BaSi4O9 [P321]
functional: DFT (r2SCAN)
specific heat at constant volume at 298 K: 0.545 kJ/(kg K)

triclinic Ag2CuPO4 [P1, triclinic]
functional: DFT (r2SCAN)
ω_LO,max: 1096 cm⁻¹